## Cs2AgF4 [Cmce], using the r²SCAN-relaxed structure
PBEsol with its own U and V results
m_spin(Ag): 0.54 μ_B